Calculated properties

Nb3B2(100) surface (P4/mbm), Nb termination above B / r2SCAN / average surface stress (f_xx + f_yy)/2 (positive in tension): 2.2 N/m
Pd3Pt2Ag(101) surface (P4/mmm), Pd (out of PdPt) termination above Pt (out of PdPt) and PdAg / r2SCAN / average surface stress (f_xx + f_yy)/2 (positive in tension): 1.9 N/m
Ti2CoPd (P4/mmm), (102) surface, ending in Ti2CoPd over Ti2CoPd / r2SCAN / average surface stress (f_xx + f_yy)/2 (positive in tension): 3.0 N/m
IrP2 (P21/c), (001) surface, ending in P over P and Ir / r2SCAN / average surface stress (f_xx + f_yy)/2 (positive in tension): -1.0 N/m